[r²SCAN+rVV10] triclinic C20H16Cl2N4O8Pt in P-1, No. 2: electron DOS mass m_de = 8.0 m0, N_c at 300 K = 5.7e+20 cm⁻³, energy separation to the next conduction band = 0.41 eV, hole effective mass m_h* = 3.0 m0, density of states effective mass of holes = 3.1 m0, N_V (300 K) = 1.4e+20 cm⁻³
[DFT (r2SCAN)] Ba2NdSbO6 in R-3: electron DOS mass m_de = 0.89 m0, N_c at 300 K = 2.1e+19 cm⁻³, energy separation to the next conduction band = 0.57 eV, hole effective mass m_h* = 3.5 m0, density of states effective mass of holes = 11 m0, N_V (300 K) = 8.7e+20 cm⁻³
[DFT (r2SCAN)] Ba2Cu2CoO2S2 in I4/mmm: electron DOS mass m_de = 2.9 m0, N_c at 300 K = 1.3e+20 cm⁻³, spacing of the two lowest conduction bands in the spin channel of the CBM = 0.19 eV, hole effective mass m_h* = 1.5 m0, density of states effective mass of holes = 2.2 m0, N_V (300 K) = 8.1e+19 cm⁻³
[r²SCAN+U] TiV2O6 in Cm: electron DOS mass m_de = 9.7 m0, N_c at 300 K = 7.5e+20 cm⁻³, spacing of the two lowest conduction bands in the spin channel of the CBM = 0.20 eV, hole effective mass m_h* = 17 m0, density of states effective mass of holes = 19 m0, N_V (300 K) = 2e+21 cm⁻³
[r²SCAN+rVV10] 3R-ZrCl2 in R3m: electron DOS mass m_de = 2.7 m0, N_c at 300 K = 1.1e+20 cm⁻³, energy separation to the next conduction band = 0.53 eV, hole effective mass m_h* = 0.70 m0, density of states effective mass of holes = 3.3 m0, N_V (300 K) = 1.5e+20 cm⁻³
[r²SCAN+rVV10] TlSb5S8 in Pc: electron DOS mass m_de = 3.2 m0, N_c at 300 K = 1.5e+20 cm⁻³, energy separation to the next conduction band = 0.00 eV, hole effective mass m_h* = 4.3 m0, density of states effective mass of holes = 5.8 m0, N_V (300 K) = 3.5e+20 cm⁻³
[r²SCAN+rVV10] orthorhombic Fr2Se3 in Cmc2_1, No. 36: electron DOS mass m_de = 0.73 m0, N_c at 300 K = 1.6e+19 cm⁻³, energy separation to the next conduction band = 1.15 eV, hole effective mass m_h* = 4.1 m0, density of states effective mass of holes = 5.5 m0, N_V (300 K) = 3.2e+20 cm⁻³
[r²SCAN+rVV10] trigonal Ta3TeIBr6 in P3m1, No. 156: electron DOS mass m_de = 5.5 m0, N_c at 300 K = 3.2e+20 cm⁻³, energy separation to the next conduction band = 0.89 eV, hole effective mass m_h* = 6.7 m0, density of states effective mass of holes = 10 m0, N_V (300 K) = 8.2e+20 cm⁻³